With r²SCAN+rVV10, we obtain for Nb2PdSe6 [Cmc21] a ρ_calc of 6.22 g cm⁻³, an energy relative to competing phases of 9 meV per atom, a cohesive energy per atom of 4.60 eV atom⁻¹ and a density of states at the Fermi level of 0.18 per eV per atom.

With r²SCAN+rVV10, we obtain for Cu3AuTe2 [No. 214] a ρ_calc of 9.34 g cm⁻³, an energy relative to competing phases of 154 meV per atom and a cohesive energy per atom of 3.43 eV atom⁻¹.

With r2SCAN, we obtain for ordered Hf0.5Zr1.5C [No. 164] a ρ_calc of 7.69 g cm⁻³, an energy relative to competing phases of 53 meV per atom, a cohesive energy per atom of 7.14 eV atom⁻¹ and a density of states at the Fermi level of 0.55 per eV per atom.

With r2SCAN, we obtain for Zr3PbC2Bi [P2/m] a ρ_calc of 8.34 g cm⁻³, a cohesive energy per atom of 6.09 eV atom⁻¹ and a density of states at the Fermi level of 0.231 per eV per atom.

With r²SCANh, we obtain for Zn16Al15Si2As15S16 [No. 160] a ρ_calc of 3.85 g cm⁻³.

With r2SCAN, we obtain for Ti3Ir2Au2 [I4/mmm] a ρ_calc of 13.78 g cm⁻³, an energy relative to competing phases of 48 meV per atom, a cohesive energy per atom of 5.73 eV atom⁻¹ and a density of states at the Fermi level of 0.58 per eV per atom.

With r²SCAN+U, we obtain for BiFeO4 [No. 30] a ρ_calc of 7.63 g cm⁻³ and an energy relative to competing phases of 49 meV per atom.

Calculations on Rb2GaTaSe3S2 [C2] with r²SCAN+rVV10 yield a ρ_calc of 4.52 g cm⁻³, an energy relative to competing phases of 35 meV per atom and a cohesive energy per atom of 4.21 eV atom⁻¹.

With r2SCAN, we obtain for SrLaPd2As2O2 [No. 99] a ρ_calc of 6.61 g cm⁻³, an energy relative to competing phases of 49 meV per atom, a cohesive energy per atom of 5.00 eV atom⁻¹ and a density of states at the Fermi level of 0.27 per eV per atom.

Experimentally, InN (F-43m) has a density of 6.97 g/cm³ (cubic, X-ray). Experimentally, InN (P63mc) has a cohesive energy of 3.86 eV per atom (heats of formation). Calculations on InN [No. 216] with r²SCAN+rVV10 yield a ρ_calc of 6.91 g cm⁻³, an energy relative to competing phases of 13 meV per atom and a cohesive energy per atom of 3.86 eV atom⁻¹.

With r²SCAN+rVV10, we obtain for Zn5P2Se2 [P-4m2] a ρ_calc of 5.09 g cm⁻³, an energy relative to competing phases of 37 meV per atom and a cohesive energy per atom of 2.80 eV atom⁻¹.

With r2SCAN, we obtain for Mn3Ga2C [P4132] a ρ_calc of 7.40 g cm⁻³, an energy relative to competing phases of 47 meV per atom, a cohesive energy per atom of 3.98 eV atom⁻¹ and a density of states at the Fermi level of 0.27 per eV per atom.

Calculations on YSnSi [Cmcm] with r2SCAN yield a ρ_calc of 5.60 g cm⁻³, an energy relative to competing phases of 41 meV per atom, a cohesive energy per atom of 4.62 eV atom⁻¹ and a density of states at the Fermi level of 0.40 per eV per atom.

Calculations on Co2AlTe [No. 139] with r2SCAN yield a ρ_calc of 6.65 g cm⁻³, an energy relative to competing phases of 161 meV per atom, a cohesive energy per atom of 4.00 eV atom⁻¹ and a density of states at the Fermi level of 0.37 per eV per atom.

Calculations on Rb5C6 [No. 20] with r²SCAN+rVV10 yield a ρ_calc of 1.99 g cm⁻³, an energy relative to competing phases of 38 meV per atom, a cohesive energy per atom of 4.58 eV atom⁻¹ and a density of states at the Fermi level of 0.50 per eV per atom.

Calculations on CaTa2Ru3 [No. 123] with r2SCAN yield a ρ_calc of 11.37 g cm⁻³, an energy relative to competing phases of -5 meV per atom, a cohesive energy per atom of 6.49 eV atom⁻¹ and a density of states at the Fermi level of 0.28 per eV per atom.